Simulation summary

VFe5S8 (space group Pm), (001)-plane biaxial strain: -2.4% by PBEsol => density of states within about 0.4 eV of the Fermi level 0.719 states/eV per atom, energy relative to the unstrained cell 10.70 meV/atom, mean in-plane stress, positive in tension -4.934 GPa
W5Mo (space group C2/m) by PBEsol => density of states within about 0.2 eV of the Fermi level 0.489 states/eV per atom
CsInSe (space group P4/nmm) by PBEsol (remark: without LO-TO splitting) => highest zone-center phonon 105 cm⁻¹
CSe2 (space group Cmce) by GW (G₀W₀@r2SCAN) => calculated band gap 4.66 eV
SbTeSe3 (space group P21/m), at p = 6 GPa by PET-OMat-S (machine-learned potential) => volume 24.9 Å³ per atom
MoMnNi2 (space group I4/mmm) by MACE-MPA-0 (machine-learned potential) => volume 12.2 Å³ per atom
ZrTiS4 (space group P2/m), (100)-plane biaxial strain: -3% by r2SCAN+D3(BJ) => calculated band gap 0.19 eV
CuAgSc2S3Te (space group Cm), fixed CuAgAl2S3Te cell by vdW-DF => electron effective mass 0.69 electron masses
C16H28N2S2Zn (space group C2) by rVV10 => formation energy -0.18 eV per atom
MgPb3Se4 (space group P-43m) by PET-OMAD-S (machine-learned potential) (remark: without LO-TO splitting) => highest zone-center phonon 229 cm⁻¹
Y2AlSi (space group Amm2) by MS1 => density of states within about 0.2 eV of the Fermi level 0.627 states/eV per atom, mean Fermi velocity 3.337 10⁵ m/s
TiNbGaC (space group P-6m2) by PBEsol => bulk modulus 175 GPa